First-principles data

A Sb-for-vanadium substitution in CV2 (P-3m1) (1 of 18 replaced) was studied in PBEsol, where its substitution energy equals 3.2 eV.